First-principles data

BeGeSi29N40 [P1, no. 1] by r²SCAN → density 3.30 g/cm³, cohesive energy 5.93 eV/atom